tetragonal NiYSb₂ in No. 129 by DFT-r2SCAN => shear modulus 29 GPa, Young's modulus 78 GPa
alpha-quartz-type aluminum phosphate by DFT-r2SCAN => shear modulus 33 GPa, Young's modulus 75 GPa; vs lab value: shear modulus 33.02 GPa (α-quartz type, 298 K, Hill average from single-crystal constants, ultrasonic pulse)
orthorhombic BiZr₂ in No. 59 by DFT-PBE => shear modulus 14 GPa, Young's modulus 41 GPa
Os3Sb2As4 in P21 by DFT-r2SCAN => shear modulus 116 GPa, Young's modulus 281 GPa
Mg3Ti4Nb2N9 in I41/a by DFT-r2SCAN => shear modulus 183 GPa, Young's modulus 442 GPa
monoclinic Ni₃CoGe₃Sb in No. 6 by DFT-r2SCAN => shear modulus 67 GPa, Young's modulus 173 GPa
orthorhombic Al₄Sc₂LuGd in No. 47 by DFT-r2SCAN => shear modulus 41 GPa, Young's modulus 104 GPa
cubic sodium telluride in No. 225 by r2SCAN+rVV10 => shear modulus 12 GPa, Young's modulus 31 GPa
tetragonal Be₂CaN₂ in No. 139 by DFT-r2SCAN => shear modulus 86 GPa, Young's modulus 217 GPa
orthorhombic FeReB in No. 62 by DFT-r2SCAN => shear modulus 135.6 GPa, Young's modulus 352 GPa
hexagonal osmium monoboride, no spin by DFT-r2SCAN => shear modulus 233 GPa, Young's modulus 579 GPa
AuCu3-type Pt₃Lu, no spin by DFT-r2SCAN => shear modulus 86 GPa, Young's modulus 226 GPa